r²SCAN gives a neutral missing Nb atom (14-fold site) in Nb₆CP₂ (C2/m) (supercell of 27 atoms) a largest host-atom relaxation distance of 0.078 Å. r²SCAN gives a neutral H interstitial in GeSi5 (C222) (48-atom cell) a largest host-atom relaxation distance of 0.442 Å. r2SCAN+D3(BJ) gives a neutral interstitial O atom in Ga₂In₂S₃Se (R3m) (supercell of 32 atoms) a largest host-atom relaxation distance of 0.392 Å. r²SCAN predicts that a neutral native Pt interstitial in PtZr₆Ge₂ (P31m) (supercell of 27 atoms) has a largest host-atom relaxation distance of 0.741 Å. r²SCAN predicts that a neutral native Pt interstitial in Ga₄InPt₃La₂ (P4̄m2) (supercell of 30 atoms) has a largest host-atom relaxation distance of 0.465 Å. r²SCAN gives a neutral interstitial O atom in GaIn₅P₄As₂ (P3m1) (supercell of 36 atoms) a largest host-atom relaxation distance of 0.582 Å. r²SCAN predicts that a neutral missing O atom (site 3 of 8) in Zr₄Sr₃BaO₁₂ (Pm) (supercell of 40 atoms) has a largest host-atom relaxation distance of 0.093 Å. r²SCAN gives a neutral interstitial Li atom in KCsSeF₆ (P312) (supercell of 27 atoms) a largest host-atom relaxation distance of 0.537 Å. PBEsol gives a neutral interstitial Li atom in filled skutterudite Fe₄ThP₁₂ (supercell of 34 atoms) a largest host-atom relaxation distance of 0.286 Å. r²SCAN gives a neutral interstitial Li atom in NbHf₂TiO₈ (Cmmm) (supercell of 24 atoms) a largest host-atom relaxation distance of 0.188 Å. r2SCAN+rVV10 gives a neutral missing Cd atom in CdPbSTe (Pmm2) (supercell of 32 atoms) (remark: doubtful: a reported test of magnetic order or of stability may not show what is said of it) a largest host-atom relaxation distance of 1.134 Å. r²SCAN gives a neutral native In interstitial in InScGe₂O₇ (C2) (supercell of 33 atoms) a largest host-atom relaxation distance of 1.041 Å.